formula & space group & theory & formation energy from the elements [eV/atom] & observed \\
\hline
Ge4SbAsTe4 & R-3m & r2SCAN+rVV10 & 0.02 & - \\
tetragonal ordered LuSn$_{1.5}$Ge$_{0.5}$ & I4$_{1}$md & r²SCAN & -0.51 & - \\
rhombohedral SnMo$_{6}$S$_{8}$ & R-3 & r²SCAN & -0.76 & - \\
KCo3GeAs2 & Fmmm & r²SCAN & -0.16 & - \\
tetragonal CaZn$_{2}$ & I4$_{1}$/amd & PBE & -0.26 & CaZn2 (Imma): formation enthalpy = -22.5 kcal/mol (298 K) \\
trigonal SrGeTeO$_{6}$ & P312 & HSE06 & -1.84 & - \\
rhombohedral DyPdPtIn & R-3m & PBE & -0.88 & - \\
orthorhombic Pd$_{2}$Tl & Pnma & r²SCAN & -0.24 & - \\
monoclinic La$_{4}$Fe$_{3}$O$_{12}$ & P2/m & r2SCAN+U & -2.71 & - \\
AuCu3-type LuPt$_{3}$ & - & PBE & -1.02 & - \\
hexagonal iron(III) hydroxide & P6$_{3}$ & r2SCAN+rVV10 & -1.28 & Fe(OH)3 (phase not stated): formation enthalpy = -823 kJ/mol (298 K, precipitate) \\
hexagonal ScMgGa & P6$_{3}$/mmc & r²SCAN & -0.48 & - \\